Crystal & System & Functional & Remark & Result \\
\hline
exchange reaction MoO2Cl2(g) + SiF4(g) → MoO2ClF(g) + SiClF3(g) & - & r2SCAN-D4//ωB97X-D3(BJ) & not checked against measurements & 298 K activation enthalpy for the singlet channel measured from the separated-reactant asymptote 98.7 kJ/mol \\
gas-phase abstraction Sc(acac)3 + CH3 → Sc(CH3C(O)CHC(CH2)O)(acac)2 + CH4 & acac: acetylacetonate & r2SCAN-D4//ωB97X-D3(BJ) & the same calculation in ωB97M-V missed its lab check on activation energies & enthalpy of activation at 298 K (doublet pathway, from separated reactants) 18.6 kJ/mol \\
the gas-phase ligand exchange WH2Cp2 + SiCl4 → WHCp2Cl + SiHCl3 & - & PW6B95-D3(BJ)//ωB97X-D3(BJ) & not checked against measurements & 298 K activation enthalpy for the singlet channel measured from the separated-reactant asymptote 132.9 kJ/mol \\
gas-phase protolysis Nb((CH3)3CN)(N(CH3)2)3 + CH3CH(CH3)OH → Nb(CH3CH(CH3)O)((CH3)3CN)(N(CH3)2)2 + HN(CH3)2 & - & r2SCAN-D4//ωB97X-D3(BJ) & the same calculation in ωB97M-V missed its lab check on activation energies & 298 K activation enthalpy for the singlet channel measured from the separated-reactant asymptote -35.1 kJ/mol \\
the gas-phase oxidative addition Rh(C2H4)2(acac) + H2S → RhH(C2H4)2(acac)(SH) & acac: acetylacetonate & PBE0-D3(BJ)//ωB97X-D3(BJ) & the same calculation in ωB97M-V missed its lab check on activation energies & 298 K activation enthalpy for the singlet channel measured from the separated-reactant asymptote 54.6 kJ/mol \\
protolytic elimination of HCl from Zr(CH3O)Cl3 + CH3OH to form Zr(CH3O)2Cl2 in the gas phase & - & CCSD(T)//ωB97X-D3(BJ) & the same calculation in ωB97M-V missed its lab check on activation energies; the saddle lies below the separated products; its basis overbinds saddles with such heavy atoms, so the barrier is probably too low & 298 K activation enthalpy for the singlet channel measured from the separated-reactant asymptote 2.7 kJ/mol \\
ScCl3 + CH3C(O)OH → Sc(CH3C(O)O)Cl2 + HCl (protonolysis, gas phase) & - & PBE0-D3(BJ)//ωB97X-D3(BJ) & the same calculation in ωB97M-V missed its lab check on activation energies; the saddle lies below the separated products & 298 K activation enthalpy for the singlet channel measured from the separated-reactant asymptote -82.3 kJ/mol \\
the gas-phase reaction Hf(MeCp)2(CH3)2 + Si(OH)(NH2)3 → Hf(OSi(NH2)3)(MeCp)2(CH3) + CH4 & second reactant: a molecular model of a silanol on nitride; surface modeled: silicon nitride & PBE0-D3(BJ)//ωB97X-D3(BJ) & not checked against measurements & 298 K activation enthalpy for the singlet channel measured from the separated-reactant asymptote 4.3 kJ/mol \\